Computed values

Q: What does DFT-r2SCAN give for SrCu₂Sn₂ (space group C2/m)?
A: The mass density is 6.72 g/cm3, the signed distance to the hull of all other phases (positive above) is -2 meV/atom, the cohesive energy is 3.60 eV atom⁻¹ and the DOS at the Fermi level is 0.37 per eV per atom.

Q: What does r²SCAN+rVV10 give for SnAsSe₃ (space group R3m)?
A: The heat of formation is -0.23 eV atom⁻¹.

Q: What does DFT-r2SCAN give for Zr₂VGa₃ (space group P6₃/mmc)?
A: The volume is 17.3 Å3/atom.

Q: What does DFT-r2SCAN give for CsDyZnTe3 (space group Cmcm) (remark: 4f moments left out)?
A: The net spin moment is 0.00 μB per atom.

Q: What does r²SCAN+rVV10 give for Au2SiS4 (space group P2/m)?
A: The heat of formation is -0.29 eV atom⁻¹.

When LiFeO2 (cubic, Fm-3m) is measured, the density is 4.368 g/cm³ (single crystal).
Task: estimate the r²SCAN+U result for lithium iron(III) oxide (LiFeO₂) (space group P4/mmm).
Answer: mass density 4.57 g/cm3 and signed distance to the hull of all other phases (positive above) 74 meV/atom

Task: estimate the PBEsol+DMFT at 600 K with a fixed double counting result for full-Heusler Fe₂MnSi (double counting: fixed, kelvin: 600).
Answer: relative DMFT spectral weight of the magnetic ions at the poorer gap edge (taken as 0 for no gap or a gap set by a wide band) 0.0 %

Q: What does r²SCAN+U give for CoMnF₄ (space group I4₁md)?
A: The mass density is 4.22 g/cm3 and the signed distance to the hull of all other phases (positive above) is 4 meV/atom.

Task: estimate the HSEsol result for CsKPbCl6 (space group F-43m).
Answer: net spin moment 0.00 μB per atom

Task: estimate the r²SCAN+rVV10 result for NaScSe₂ (space group R3̄m).
Answer: calculated band gap Eg 1.60 eV

Q: What does DFT-r2SCAN give for GdAgAu (space group I4mm)?
A: The net spin moment is 0.00 μB per atom.

Task: estimate the DFT-r2SCAN result for Li₂AgBiO₄ (space group C2/c).
Answer: volume 12.7 Å3/atom